DFT results

| Compound | Space group | System | Theory | Remark | Result |
|---|---|---|---|---|---|
| tetragonal Zn4Se3Te | I-42m, No. 121 | - | r2SCAN | - | volume per atom 23.9 Å³ per atom |
| SrGaSi | P-6m2 | Al substituting for Ga, 1 in 8 | r²SCAN+SOC | doubtful: it includes the strain energy of another functional's geometry | energy of substitution 0.28 eV |
| (0 1 0) CoSb2-type IrN2 surface | - | 7.3 Å film | LDA | doubtful: it includes the strain energy of another functional's geometry | surface energy σ 2.98 J m⁻² |
| TaTe2 | - | bismuth dopant on a tantalum site in a sheet, 1 in 12 | r²SCAN+D3(BJ)-ATM | - | energy of substitution 1.50 eV |
| rhombohedral Al3AgNi | R3m, No. 160 | - | r²SCAN+rVV10 | - | D(E) averaged from about 0.4 eV below to about 0.4 eV above E_F 0.472 states/eV per atom |
| (1 0 0) monoclinic Al2ZnY8 surface | C2/m, No. 12 | 8.8 Å film | r²SCAN+SOC | - | calculated energy band gap 0.00 eV |
| (0 1 0) monoclinic V2Sc2O7 surface | C2/m, No. 12 | 4.4 Å film | r²SCAN+SOC | doubtful: it includes the strain energy of another functional's geometry | surface energy σ 1.56 J m⁻² |
| Y3ScAl4 | P4/mmm | - | r2SCAN | - | ΔH_f -0.47 eV/atom |